DFT results

| Crystal | Symmetry | Case | Theory | Remark | Result |
|---|---|---|---|---|---|
| HfZrTi$_2$N$_4$ (hafnium zirconium titanium nitride) | R3m, #160 | at a pressure of 3 GPa | r²SCAN | - | density of states N(E) averaged over approximately E$_F$ ± 0.2 eV 0.332 states/eV per atom |
| GeSnO2I2 | P4mm | - | r2SCAN+rVV10 | - | density of states N(E) averaged over approximately E$_F$ ± 0.2 eV 0.338 states/eV per atom |
| Co3Pd4Ni | Pmm2 | +1% uniaxial strain along [010] | r²SCAN | - | density of states N(E) averaged over approximately E$_F$ ± 0.2 eV 0.872 states/eV per atom; DOS spin polarization near E$_F$ -71.65 %; maximum atom-resolved spin moment 2.175 μB |
| CaMg2Ir | Cmcm | +1% biaxial strain in the (001) plane, other dimensions held | GGA-PBEsol | - | density of states N(E) averaged over approximately E$_F$ ± 0.2 eV 0.410 states/eV per atom; E(ε) − E(0) 1.620 meV per atom; average in-plane stress (tensile positive) 1.223 GPa |
| RuCo$_5$Cu$_2$ intermetallic | Immm, #71 | - | r²SCAN | - | density of states N(E) averaged over approximately E$_F$ ± 0.2 eV 0.757 states/eV per atom; DOS spin polarization near E$_F$ -50.96 %; maximum atom-resolved spin moment 1.968 μB |
| Ir8Ge | I4/mmm | +2% biaxial strain in the (110) plane | MGGAC | - | density of states N(E) averaged over approximately E$_F$ ± 0.2 eV 1.159 states/eV per atom |
| W$_2$TaSe$_4$Te$_2$ | P3m1, #156 | fixed W$_2$VSe$_4$Te$_2$ cell | rVV10 | - | density of states N(E) averaged over approximately E$_F$ ± 0.2 eV 0.564 states/eV per atom |
| La$_2$Ni$_2$Au intermetallic | Cmmm, #65 | under biaxial strain of -2.4% in the (001) plane | vdW-DF-C09 | - | density of states N(E) averaged over approximately E$_F$ ± 0.2 eV 0.799 states/eV per atom |
| Mg4Pt3Hg | P4/mmm | - | GGA-PBEsol | - | density of states N(E) averaged over approximately E$_F$ ± 0.2 eV 0.290 states/eV per atom |
| Nd$_2$MnReSn$_2$ intermetallic | P-4m2, #115 | at a pressure of 4.5 GPa | r²SCAN | doubtful: the cell isn't fully relaxed | density of states N(E) averaged over approximately E$_F$ ± 0.2 eV 1.170 states/eV per atom; DOS spin polarization near E$_F$ 36.07 %; maximum atom-resolved spin moment 3.694 μB |
| UNi5Al2 | I4/mmm | - | HISS | - | density of states N(E) averaged over approximately E$_F$ ± 0.2 eV 0.228 states/eV per atom; DOS spin polarization near E$_F$ 0.07 %; maximum atom-resolved spin moment 1.812 μB |
| Ta$_3$Ni$_2$ intermetallic | I4/mmm, #139 | - | r²SCAN | - | density of states N(E) averaged over approximately E$_F$ ± 0.2 eV 0.701 states/eV per atom |